We ran r2SCAN-D4//ωB97X-D3(BJ) on the gas-phase dissociative electron attachment e⁻ + CF3CF=CHF → CF3CFCF + H⁻ (parent molecule: (Z)-1,2,3,3,3-pentafluoropropene) (remark: not checked against measurements) and found that its thermochemical threshold energy at 0 K is 4.04 eV.

When the electron-attachment-induced fragmentation of vapor-phase WSF into WF⁻ and neutral S is calculated with CCSD(T)//ωB97X-D3(BJ) (remark: not checked against measurements), the thermochemical threshold energy at 0 K is 4.35 eV.

When the gas-phase dissociative ionization e⁻ + NHSiMe3 → SiMe3 + NH⁺ + 2 e⁻ (parent molecule: trimethylsilylaminyl radical) is calculated with CCSD(T)//ωB97X-D3(BJ) (remark: not checked against measurements; a ground state's spin is unsure; spin-contaminated), the thermochemical threshold energy at 0 K is 17.38 eV.

We ran B2GP-PLYP-D3(BJ)//ωB97X-D3(BJ) on the gas-phase dissociative electron attachment e⁻ + HfF4(thf) → HfF3(thf) + F⁻ (thf: tetrahydrofuran) (remark: not checked against measurements) and found that its thermochemical threshold energy at 0 K is 3.67 eV.

We ran PBE0-D3(BJ)//ωB97X-D3(BJ) on the gas-phase dissociative ionization e⁻ + Cu(OH)(Me-amd) → Cu(OH) + Me-amd⁺ (rearranged) + 2 e⁻ (Me-amd: N,N'-dimethylacetamidinato) (remark: not checked against measurements) and found that its thermochemical threshold energy at 0 K is 10.97 eV.

When the gas-phase ion-pair formation e⁻ + Mg(OH)(OtBu) → Mg(OH)⁻ + OtBu⁺ (rearranged) + e⁻ is calculated with ωB97M-V//ωB97X-D3(BJ) (remark: not checked against measurements), the thermochemical threshold energy at 0 K is 8.80 eV.

When the gas-phase dissociative ionization e⁻ + IrMeF3 → IrMeF2 + F⁺ + 2 e⁻ is calculated with r2SCAN-D4//ωB97X-D3(BJ) (remark: not checked against measurements; a ground state's spin is unsure), the thermochemical threshold energy at 0 K is 20.67 eV.

When the gas-phase dissociative electron attachment e⁻ + Ir(EtCp)2 → Ir(EtCp) + EtCp⁻ is calculated with ωB97M-V//ωB97X-D3(BJ) (remark: not checked against measurements), the thermochemical threshold energy at 0 K is 2.97 eV.

When the gas-phase dissociative electron attachment e⁻ + styrene → Ph⁻ + C2H3 is calculated with B2GP-PLYP-D3(BJ)//ωB97X-D3(BJ) (remark: not checked against measurements), the thermochemical threshold energy at 0 K is 3.90 eV.

When the gas-phase ion-pair formation e⁻ + SiMe3(CH2Ph) → SiMe2(CH2Ph)⁺ (rearranged) + CH3⁻ + e⁻ is calculated with ωB97M-V//ωB97X-D3(BJ) (remark: not checked against measurements), the thermochemical threshold energy at 0 K is 9.62 eV.

When the electron-induced heterolytic cleavage HNCO → NCO⁻ + H⁺ in the gas phase (parent molecule: isocyanic acid) is calculated with r2SCAN-D4//ωB97X-D3(BJ) (remark: not checked against measurements), the thermochemical threshold energy at 0 K is 14.87 eV.

We ran CCSD(T)//ωB97X-D3(BJ) on the gas-phase dissociative ionization e⁻ + SiH2(NMe2)2 → SiH2(NMe2)⁺ + NMe2 + 2 e⁻ (remark: not checked against measurements) and found that its thermochemical threshold energy at 0 K is 10.24 eV.

When gas-phase negative ion formation via e⁻ + CHI3 → CI3 + H⁻ is calculated with ωB97M-V//ωB97X-D3(BJ) (remark: not checked against measurements), the thermochemical threshold energy at 0 K is 3.14 eV.

We ran PBE0-D3(BJ)//ωB97X-D3(BJ) on dissociative electron ionisation of an isolated GeHF2 molecule giving neutral GeHF, F⁺ and 2 outgoing electrons (remark: not checked against measurements) and found that its thermochemical threshold energy at 0 K is 21.26 eV.

When the electron-attachment-induced fragmentation of vapor-phase NbOF2 into NbOF⁻ and neutral F is calculated with PBE0-D3(BJ)//ωB97X-D3(BJ) (remark: not checked against measurements; a ground state's spin is unsure), the thermochemical threshold energy at 0 K is 4.78 eV.

When the gas-phase ion-pair formation e⁻ + 1-C4F8 → CF3CFCFCF2⁺ + F⁻ + e⁻ (parent molecule: octafluoro-1-butene) is calculated with PBE0-D3(BJ)//ωB97X-D3(BJ) (remark: not checked against measurements), the thermochemical threshold energy at 0 K is 9.50 eV.